{"compound": "amorphous GaZnO_x (Ga/Zn = 1/2)", "system": "O atom (bonded to 4 Zn; 2.96 Å from the defect) at an O vacancy (charge 0; the missing O was bonded to 1 Ga and 3 Zn; nearest metals Zn at 1.6 Å, Zn at 1.7 Å, Ga at 1.8 Å, Zn at 2.3 Å and Zn at 3.5 Å)", "method": "LAK on r2SCAN geometries", "remark": "such values missed their lab check; a learned potential made the glass", "quadrupole coupling C_Q of ¹⁷O [MHz]": -1.37}
{"compound": "glassy Ga2O3", "system": "O atom (bonded to 3 Ga at 1.88 to 1.89 Å), defect-free, quenched sample 8", "method": "LAK on r2SCAN geometries", "remark": "such values missed their lab check; a learned potential made the glass", "quadrupole coupling C_Q of ¹⁷O [MHz]": 5.96}
{"compound": "amorphous InZnO_x (In/Zn = 1/2)", "system": "O atom (bonded to 2 In and 2 Zn; 2.70 Å from the defect) at an O vacancy holding one H (charge -1; as H on metal; the missing O was bonded to 2 In and 2 Zn; nearest metals Zn at 1.9 Å, In at 1.9 Å, Zn at 2.4 Å, In at 2.6 Å and Zn at 3.0 Å)", "method": "r2SCAN", "remark": "such values missed their lab check; a learned potential made the glass; it may ionize in a larger cell; metals trap two of the electrons, and in HSE06 such forms are almost never as stable as charge +1", "quadrupole coupling C_Q of ¹⁷O [MHz]": -0.94, "field-gradient asymmetry η": 0.83}
{"compound": "amorphous In-Ga oxide (In:Ga = 2:1)", "system": "O atom (bonded to 3 In and 1 Ga; 3.70 Å from the defect) at an O vacancy holding two H (charge +2; as one H on metal and a hydroxyl; the missing O was bonded to 1 In and 2 Ga; nearest metals Ga at 2.0 Å, Ga at 2.1 Å, In at 2.4 Å, In at 3.0 Å and Ga at 3.7 Å)", "method": "LAK on r2SCAN geometries", "remark": "such values missed their lab check; a learned potential made the glass", "quadrupole coupling C_Q of ¹⁷O [MHz]": 1.83}
{"compound": "amorphous GaZnO_x (Ga/Zn = 2/1)", "system": "O atom (bonded to 2 Ga and 1 Zn; 2.64 Å from the defect) at an O vacancy holding one H (charge +1; as H on metal; the missing O was bonded to 3 Ga; nearest metals Ga at 1.6 Å, Ga at 2.7 Å, Ga at 3.2 Å, Ga at 3.4 Å and Zn at 3.4 Å)", "method": "r2SCAN", "remark": "such values missed their lab check; a learned potential made the glass", "quadrupole coupling C_Q of ¹⁷O [MHz]": 4.43, "field-gradient asymmetry η": 0.79}
{"compound": "amorphous In-Zn oxide (In:Zn = 5:1)", "system": "O atom (bonded to 1 In and 3 Zn at 1.97 to 2.29 Å), defect-free, quenched sample 6", "method": "r2SCAN with semicore states", "remark": "such values missed their lab check; a learned potential made the glass", "quadrupole coupling C_Q of ¹⁷O [MHz]": -1.04}
{"compound": "amorphous Ga-Zn oxide (Ga:Zn = 5:1)", "system": "O atom (bonded to 3 Ga; 2.81 Å from the defect) at interstitial H (charge -1; as H on metal; nearest metals Ga at 1.5 Å, Ga at 2.5 Å, Ga at 2.8 Å, Ga at 2.9 Å and Ga at 2.9 Å)", "method": "LAK on r2SCAN geometries", "remark": "such values missed their lab check; a learned potential made the glass; usually not the lowest form at this charge; includes a lasting rearrangement of the glass", "quadrupole coupling C_Q of ¹⁷O [MHz]": 5.41}
{"compound": "amorphous InGaZnO_x (In/Ga/Zn molar ratio 3/2/1)", "system": "O atom (bonded to 4 In; 3.17 Å from the defect) at interstitial H (charge -1; as H on metal; nearest metals In at 1.8 Å, In at 2.2 Å, Ga at 3.0 Å, Zn at 3.6 Å and In at 3.7 Å)", "method": "LAK on r2SCAN geometries", "remark": "such values missed their lab check; a learned potential made the glass; usually not the lowest form at this charge; includes a lasting rearrangement of the glass", "quadrupole coupling C_Q of ¹⁷O [MHz]": -2.70}